Ga2Al3P2Sb3 (R3m) was studied in mTASK, where its hole effective mass (harmonic mean over directions) equals 0.187 m_0.